We ran ωB97M-V/C-PCM//B3LYP-D4 on the aqueous cleavage of the B-O bond of BF2-OSi(OH)3 (a cluster model of borosilicate glass) by HO2⁻ (keeping its O-O bond) (3 further explicit waters, etchant at 1 mol/L, associative path) (remark: this method missed its lab check; rough, as its top isn't a saddle) and found that its Gibbs energy barrier at 25 °C (largest rise from the reactants or any minimum reached first) is 113.4 kJ/mol and its log10 of the Eyring rate per bond in s⁻¹ (25 °C, 1 mol/L of etchant) is -7.1.
We ran r²SCAN-D4/SMD//B3LYP-D4 on the cleavage of the Hf-O bond in HfF3-OSi(OH)3 (a model cluster for Hf silicate) by aqueous HCl (extra explicit H2O: 3, etchant: 1 M and pre-associated, path: alternative to the lowest found, first step: metal binds the incoming group) (remark: this method missed its lab check; the metal has fewer neighbors than in many solids, so may react far more easily than its film; the metal may hold too few waters; ωB97M-V's barriers on metals are below measured ones; forms with a further bridge, which can be much lower, were left out) and found that its Gibbs energy barrier at 25 °C (largest rise from the reactants or any minimum reached first) is 46.4 kJ/mol.
We ran r²SCAN-D4/SMD//B3LYP-D4 on the aqueous cleavage of the Si-C bond of SiF3-CH2SiH3 (a cluster model of SiC or SiCO) by water (helped by ethylenediamine) (3 extra explicit H2O, [etchant] = 1 M, associative alternative to the lowest pathway found) (remark: this method missed its lab check) and found that its Gibbs energy barrier at 25 °C (largest rise from the reactants or any minimum reached first) is 124.0 kJ/mol.
When Si-Si oxidation in Si(SiH3)2F-SiH3 (Si cluster model) by aqueous H2O2 + NH3 (3 extra waters included explicitly, relative to the preassociated etchant at 1 M, multistep oxidation path) is calculated with ωB97M-V/C-PCM//B3LYP-D4 (remark: this method missed its lab check), the Gibbs energy barrier at 25 °C (largest rise from the reactants or any minimum reached first) is 37.9 kJ/mol and the log10 of the Eyring rate per bond in s⁻¹ (25 °C, 1 mol/L of preassociated etchant) is 6.2.